Computed values

## a-SiO$_{2}$ (4.1 OH/nm²), reaction O-H* + RuO4 → O-RuO3(OH)* at a full inhibitor layer of benzotriazole (bound by benzotriazole + OH* → C6H4N3* + H2O; 2.1 per nm²), supercell area 1.45 nm², p$_{gas}$ = 10 Pa
transition-state theory on HSE06-D3(BJ)//r2SCAN+rVV10 results
remark: not checked against measurements; its electronic state is in doubt; one patch of a glass that a learned potential made; the product can fall back, so it assumes a further step that takes 1 s; the slab has a lower form; with estimated vibrations
log10 of the net rate per site in s⁻¹, ignoring competing reactions (150 °C): -23.7
log10 of the net rate per site in s⁻¹, ignoring competing reactions (250 °C): -21.5
log10 of the net rate per site in s⁻¹, ignoring competing reactions (350 °C): -20.0

## IGZO (InGaZnO$_{4}$) [No. 10], substitutional Mn on the Ga site (Mn$_{\mathrm{Ga}}$), Ga and Zn ordered in rows, charge 0, spin 2, about Cs symmetry, nucleus: Ga with 5 O at 1.87 to 2.18 Å, 3.33 Å from the atom with the most spin, mean of 2 alike
PBEsol on HSE06 geometries results
quadrupole coupling eQVzz/h of ⁶⁹Ga: 10.2 MHz
net spin on the atom (in its Voronoi cell): 0.008 electrons